When Sn on a 6H-SiC(000-1) substrate is calculated with r²SCAN, the interface energy is 1.67 J/m².

We ran r2SCAN+rVV10 on Pm-3n Nb3Sn(100) on Fm-3m ThN(100) and found that its work of separation is 3.13 J/m², its shortest distance across is 2.10 Å and its contact potential is 1.21 eV.

When orthorhombic Sr2PdO3(001) deposited on trigonal La2O3(0001) is calculated with r2SCAN+rVV10, the work of separation is 1.02 J/m², the shortest distance across is 2.48 Å and the interface dipole is -1.85 eV.

When the interface of Ge on Si(110) is calculated with r²SCAN, the valence band offset (Ge less Si) is 0.85 eV and the conduction band offset (Ge less Si) is 0.02 eV.